PBEsol+SOC + Boltzmann transport predicts that bcc W(100) with one adsorbed Si atom per cell (161 Å² surface cell) (remark: the same calculation in r2SCAN missed its lab check; the bare face reconstructs in this cell) has a diffuseness 1 - p of electron scattering (share of drift momentum lost, 0 if specular) of 0.616, an added resistivity times thickness per surface of a thick film of 12.44 μΩ cm nm, a diffuse-scattering cross-section per defect of 31.0 Å² and a rise in resistivity times thickness over the clean surface's, scaled to one defect per nm² of 6.27 μΩ cm nm.

optB88-vdW//rev-vdW-DF2 gives SiF* → F* + Si* on Mo(111) (remark: the same calculation in rev-vdW-DF2 missed its lab check) an activation barrier from the adsorbed reactant of 0.12 eV.

B2GP-PLYP-D3(BJ)//ωB97X-D3(BJ) gives gaseous LaI3 (name: lanthanum triiodide) a vertical ionization energy of 9.46 eV.

rev-vdW-DF2 gives the reaction Mo(CO)3* → Mo(CO)2* + CO* on Si-terminated hexagonal MoSi2(10-11) (remark: this method missed its lab check; no saddle, and the path may rise further; the top lies below the separated reactants or products) an energy of the proposed path's top above the adsorbed reactant of 0.38 eV.

RPBE//r²SCAN+rVV10 predicts that the reaction O-H* + AlMe2(OiPr) → O-AlMe(OiPr)* + CH4 (first ligand exchange) on OH-covered a-Ta2O5 with 4.7 OH nm⁻² (1.27 nm² surface cell) (remark: r2SCAN+rVV10 missed its lab check on barriers; one patch of a glass that a learned potential made; the saddle covers only part of the step) has an activation barrier (from the adsorbed state) of 0.45 eV, a transition-state energy (relative to the separated reactants) of -0.55 eV and a reverse barrier (from the adsorbed products) of 1.66 eV.

DFT-LDA predicts that wurtzite ZnO with Mg on 50% of the cation sites, with the dopants filling adjacent basal planes in turn (stress-free, Zn24Mg24O48 cell) (remark: not checked against measurements) has an electromechanical coupling kt² of 16.6 %.

HSE06 hybrid DFT predicts that interstitial Ru in HfSiO4 in I41/amd (remark: a lower state may be missing; this method missed its lab check) has a highest stable charge of 4 e.

HSE06 band edges on the r²SCAN+rVV10 line-up predicts that a wurtzite Al0.86Sc0.14N(0001) thin-film capacitor with its top and bottom Pt(111) electrodes shorted together (8 cation monolayers, chemically ordered with zigzag rows of the minor cation, single-domain state, abrupt contacts to fcc Pt strained onto the film) (remark: this method missed its lab check) has an electron barrier (interface that the polarization points away from) of 2.76 eV, an electron barrier (interface that the polarization points toward) of 2.98 eV, a hole barrier (interface that the polarization points away from) of 2.12 eV and a hole barrier (interface that the polarization points toward) of 1.90 eV.

binary-encounter-Bethe (BEB) theory on Hartree-Fock orbitals with an ωB97M-V threshold gives gaseous PdCpF (name: (cyclopentadienyl)fluoropalladium) (remark: not checked against measurements; Hartree-Fock's electronic state may differ from DFT's; a ground state's spin is unsure) a peak total electron-impact ionization cross section of 15.4 Å² and an electron energy at the peak of the ionization cross section of 86 eV.

ωB97M-V//ωB97X-D3(BJ) predicts that gaseous Sn(O2CH) (name: (formato)tin) (remark: not checked against measurements) has a vertical ionization energy of 6.97 eV, an adiabatic ionization energy of 6.87 eV, an adiabatic electron affinity (the anion is rearranged) of 0.92 eV and an anion vertical detachment energy (the anion is rearranged) of 1.46 eV.

r2SCAN meta-GGA predicts that Ta in Im-3m, no. 229 ((112)[-1-11] shear test under a steady hydrostatic tensile preload of 2 GPa, otherwise free to deform, stress and strain zeroed after preloading) (remark: past the first instability in r2SCAN) has a strain enthalpy (at 17.5% shear strain) of 77.8 meV/atom, a strain enthalpy (at 19% shear strain) of 88.0 meV/atom, a strain enthalpy (at 21% shear strain) of 101.9 meV/atom and a strain enthalpy (at 24.5% shear strain) of 125.0 meV/atom.

PBEsol + non-self-consistent spin-orbit coupling on rescaled r²SCAN geometries predicts that a freestanding 0.48-nm-diameter nanowire oriented along the [100] direction of Mo3Si in Pm-3n, no. 223 (6 atoms per unit cell, composition Mo4Si2) has a calculated band gap of 0.22 eV. In experiments on undoped Mo3Si (Pm-3n), the band gap is 0 eV (a metal, no gap).